| Formula | Space group | Case | Method | Remark | Result |
|---|---|---|---|---|---|
| AlN (wurtzite), Sc content 50% of all cation sites, adjacent basal planes filled in turn by Sc | - | unstressed, Al24Sc24N48 simulation cell, collective (uniform) polarization switching through a layered hexagonal intermediate structure | PBEsol | the same calculation in r2SCAN+rVV10 missed its lab check; real films switch at far lower fields | intrinsic coercive field for forward switching, from the steepest slope of the energy path 10.4 MV/cm; E_c,int from the path's maximum slope, backward direction 10.3 MV/cm |
| gas-phase reaction BH2I → BI + H2 | - | - | ωB97M-V//PBE0-D3(BJ) | not checked against measurements | Δ_rH(298 K) 289.4 kJ mol⁻¹ |
| In-Ga-Zn oxide (amorphous, 5:1:6 metal atomic ratio) | - | O atom (bonded to 1 In and 2 Zn; 3.46 Å from the defect) at an O vacancy holding one H (charge -1; as H on metal; the missing O was bonded to 3 In; nearest metals In at 1.9 Å, In at 2.2 Å, In at 2.4 Å, In at 2.5 Å and Ga at 3.6 Å) | HSE06 on r2SCAN geometries | such values missed their lab check; a learned potential made the glass; it may ionize in a larger cell; metals trap two of the electrons, and in HSE06 such forms are almost never as stable as charge +1; includes a lasting rearrangement of the glass; the sign means little, as η is near 1 | ¹⁷O quadrupole coupling constant (C_Q) -3.42 MHz |
| splitting of chemisorbed SiCl3N(CH3)2 into adsorbed SiCl2N(CH3)2 and a chlorine adatom on Si-terminated Mo3Si(110) | - | - | harmonic transition-state theory on RPBE//rev-vdW-DF2 | an adsorbed state has a lower form, perhaps behind a barrier; the reactant is unbound in this method, so this means little | log₁₀ of the forward rate constant k_f (s⁻¹) at 200 °C 4.0; log₁₀ of the forward rate constant k_f (s⁻¹) at 300 °C 5.3; log₁₀ of the forward rate constant k_f (s⁻¹) at 400 °C 6.1 |
| gaseous GeCl4(NH2Me) | - | - | PBE0-D3(BJ) | - | minimum Ge-Cl distance from the central atom to a ligand 2.164 angstrom; d_max(Ge-Cl), center to ligand 2.184 angstrom; d_Ge-N (central atom-ligand bond) 2.199 angstrom; intrinsic atomic orbital (IAO) charge of the central Ge atom 1.02 e; net Bader charge on the Ge center 2.01 e |
| gaseous BH(PH3) | - | name: hydrido(phosphine)boron | B2GP-PLYP-D3(BJ)//ωB97X-D3(BJ) | - | singlet–triplet electronic energy gap (E_S − E_T) 0.32 eV |
| surface reaction CH2C_ads → CHC_ads + H_ads on single-crystal Mo(111) | - | - | r2SCAN+rVV10//rev-vdW-DF2 | the same calculation in rev-vdW-DF2 missed its lab check | E_TS − E_IS, with the adsorbed reactant as initial state 0.23 eV |
| CuAu-I ordered InGaAs2 | - | Ga-on-As antisite defect, total spin moment of 0 μB in the 0 charge state and 1 μB in the -1 charge state | DD-r2SCAN | - | acceptor level (0/−) above E_v 0.53 eV; acceptor level (0/−) below E_c 0.12 eV |
| Al vacancy on Li-terminated L12 Al3Li(100) | - | most stable rearrangement of the surface atoms found with 1×1 periodicity | RPBE | the same calculation in r2SCAN missed its lab check on pure metals' adatoms; this form of the face wouldn't be stable in equilibrium | diffusion barrier E_m 0.58 eV |
| Pd | Fm-3m | interstitial S diffusion | r2SCAN + harmonic transition-state theory | not checked against measurements; run without spin, though r2SCAN would give the crystal moments; most of the impurity would be trapped at vacancies, so a measured diffusivity would be lower | log10 diffusivity (m²/s, T = 100 °C) -21.0; log10 diffusivity (m²/s, T = 400 °C) -14.4; log10 diffusivity (m²/s, T = 800 °C) -11.3; Arrhenius activation energy E_a of diffusion at 400 °C 1.10 eV; log10 of the diffusion pre-exponential factor D_0 (m²/s) at 400 °C -6.1 |
| α-cristobalite SiO2(101) with 4.9 single silanols per nm² | - | band of the antisymmetric C-H stretch of CH3 bonded to N (the 3rd highest in wavenumber of 3 such; 2 modes per cell) at the reacting site after the step O-H* + Mo(NtBu)2(NMe2)2 → O-Mo(NtBu)2(NMe2)* + HNMe2, 1.6 nm² cell | PBEsol | not checked against measurements; the product may have lower forms | IR intensity per cell with the field normal to the surface 17 km/mol |
| the (30-31) twin boundary in WC-type WC | - | - | PBEsol | not checked against measurements | excess energy of the grain boundary per unit area 3.314 J m⁻² |
| zinc blende GaAs | - | arsenic–gallium divacancy, charge -1, spin 1/2, about Cs symmetry, nucleus: As with 4 Ga at 2.45 to 2.46 Å, 6.21 Å from the atom with the most spin, mean of 2 alike | DD-PBE0 on HSE06 geometries | this charge is never the stable one; the isotropic part lacks core polarization | ⁷⁵As isotropic hyperfine coupling constant a_iso 28.4 MHz; ⁷⁵As anisotropic HFCC (A∥ − A_iso)/2 4.66 MHz |
| indium gallium oxide (amorphous, 1 In per 2 Ga) | - | Ga atom (bonded to 4 O at 1.85 to 1.93 Å), melt-quench model no. 2, without defects | r2SCAN | such values missed their lab check; a learned potential made the glass | nuclear quadrupole coupling constant C_Q of ⁷¹Ga 15.1 MHz; η_Q 0.84 |
| SrRu2P2 | I4/mmm | r2SCAN lattice parameters and atomic positions | PBEsol + Boltzmann transport with a constant relaxation time | the same calculation in r2SCAN missed its lab check on Hall coefficients for a constant mean free path | ordinary R_H (B ∥ a, B → 0, 295 K) 4.25 ×10⁻¹⁰ m³/C; ordinary part of the weak-field Hall coefficient at 295 K for H//c (R_H < 0 if electron-like) -6.80 ×10⁻¹⁰ m³/C; ordinary R_H at 295 K (low-field limit, directional average, negative if electron-like) 0.565 ×10⁻¹⁰ m³/C |
| the gas-phase reaction [GaH2Et]2 → 2 GaH2Et | - | - | ωB97M-V//PBE0-D3(BJ) | not checked against measurements | ΔH_298K of dissociation 99.5 kJ mol⁻¹; Gibbs free energy change of the reaction at 298 K and 1 bar 42 kJ mol⁻¹; Gibbs free energy change of the reaction at 500 K and 1 bar 0.0 kJ mol⁻¹; Gibbs free energy change of the reaction at 700 K and 1 bar -41 kJ mol⁻¹ |
| RuAl | Pm-3m | (430) surface, unreconstructed, vicinal to (110), lowest-energy edge termination in PBEsol at midway chemical potentials, whose least coordinated atom is Al with 8 neighbours, with 0.5 more Al atoms per period than the crystal and its terraces would have | RPBE on rescaled PBEsol geometries | not checked against measurements | surface energy (chemical potentials midway between the pure elements' limits) 1.95 J m⁻² |
| wurtzite GaN | P63mc | Al on Ga's site, neutral, averaged over directions | HSE06 (partly with r2SCAN force constants) + T-matrix and Boltzmann transport | the same calculation in r2SCAN missed its lab check | n_defect for a 10% reduction in κ_L at 300 K 2.3e+19 cm^-3; n_defect for a 50% reduction in κ_L at 300 K 5.2e+20 cm^-3 |
| zinc blende ZnS | F-43m | H interstitial, lowest-energy configuration for each charge state | HSE06 | it may have changed its form; not checked against measurements | thermodynamic transition level +1/-1 above the valence band edge for -2% biaxial strain on (001), in the most stable defect orientation 2.168 eV |
| low-density a-InGaZnO4 (ρ = 5.24 g/cm³) | - | Zn atom (bonded to 4 O; 2.82 Å from the defect) at interstitial H (charge -1; as a hydroxyl; nearest metals In at 2.4 Å, In at 2.5 Å, Zn at 2.6 Å, Zn at 2.8 Å and Ga at 3.1 Å) | LAK on r2SCAN geometries | such values missed their lab check; a learned potential made the glass; metals trap two of the electrons, and in HSE06 such forms are almost never as stable as charge +1; includes a lasting rearrangement of the glass | ⁶⁷Zn quadrupolar coupling constant C_Q 19.7 MHz |
| Ru | P63/mmc | H atom adsorption on the (0001) surface, close-packed A step (square-faceted riser), non-reconstructed (01-19) vicinal with terraces of mean width 10.5 Å bounded alternately by A and B steps, H midway between steps at an fcc hollow site with 3 terrace Ru neighbors, line density 1 H per 8.1 Å of step | PBEsol | converged only to about 0.04 eV | work-function shift Δφ with respect to the clean surface -0.04 eV |
| initially bare Si0.5Ge0.5(100), with buckled dimers (p(2×2)), after adsorbing 6.5 Br per nm² | - | removal of one surface atom as SiBr(g), 1.23 nm² cell | HSE06//r2SCAN+rVV10 | not checked against measurements; an upper bound; one random arrangement of the alloy | ΔE_removal at the most favorable site found, with any ligands drawn from the surface 5.19 eV |
| gaseous ScF⁻ | - | doublet, anion of: scandium monofluoride | ωB97X-D3(BJ) | - | q_Hirshfeld(Sc) -0.59 e; q_Hirshfeld(F) -0.41 e; Hirshfeld spin density on Sc 1.00; Hirshfeld spin density on F 0.00 |
| bare Si(100), with buckled dimers (p(2×2)) | - | etch step CHF3(g) → CHF2 (on 1 Si) + F (on 1 Si) (CHF3 breaking its C-F bond), 1.18 nm² cell | RPBE//r2SCAN+rVV10 | not checked against measurements | E_a from the adsorbed state 0.80 eV; saddle-point energy relative to the separated reactants 0.89 eV; energy barrier for the back reaction 2.97 eV; overall activation energy, taken as the largest climb from any state to a later one 0.89 eV |